First-principles data

Task: estimate the a photovoltaic cell's simulation (drift-diffusion, with HSE06's gap and AMSET on r²SCAN's bands) result for LaGaTe₂ in R3̄m (light: 638, lifetime: 1, gap: HSE06, bands: semilocal).
Answer: PCE under a 638 nm laser 5.57 %, open-circuit photovoltage under laser excitation at 638 nm 0.23 V, short-circuit responsivity under a 638 nm laser 429 mA/W and fill factor under 638 nm laser illumination 56 %

Q: What does a photovoltaic cell's simulation (drift-diffusion, with G0W0's gap and AMSET on r²SCAN's bands) give for Cd4BeTe5 in I-4 (light: 638, lifetime: 1, gap: G0W0, bands: semilocal)?
A: The PCE under a 638 nm laser is 0.00 %.

Q: What does a photovoltaic cell's simulation (drift-diffusion, with HSE06's gap and AMSET on r²SCAN's bands) give for Bi₂CdO₅ in Pbca?
A: The PCE under a 638 nm laser is 21.6 %, the fill factor under 638 nm laser illumination is 69 %, the short-circuit responsivity under a 638 nm laser is 339 mA/W and the open-circuit photovoltage under laser excitation at 638 nm is 0.93 V.

Task: estimate the a photovoltaic cell's simulation (drift-diffusion, with HSE06's gap and AMSET on r²SCAN's bands) result for Cu₂InAlSe₄ in I4̄.
Answer: PCE under a 638 nm laser 44.3 %, fill factor under 638 nm laser illumination 83 %, short-circuit responsivity under a 638 nm laser 502 mA/W and open-circuit photovoltage under laser excitation at 638 nm 1.07 V